We ran DFT (PBEsol) on SnZrO3 in R3m and found that its lowest optical phonon at the zone centre (negative if imaginary) is 136.2 cm⁻¹, its mean electronic relative permittivity is 5.978, its long-wavelength refractive index (mean over directions) is 2.445 and its birefringence (extraordinary less ordinary index) is -0.105. When Y3Si6N11 in P4bm (+1% biaxial strain in the (001) plane) is calculated with GFN1-xTB (tight binding), the theoretical smallest direct gap is 0.559 eV. We ran Stillinger-Weber (force field) on ordered Cd<sub>0.5</sub>Zn<sub>0.5</sub>S in P3m1 ((11-20) in-plane biaxial strain of -1%) and found that its lowest optical phonon at the zone centre (negative if imaginary) is 103.7 cm⁻¹. When GdFe<sub>6</sub>Sn<sub>6</sub> in P6/mmm is calculated with PBE+U, the net moment is 0.5 μB/atom.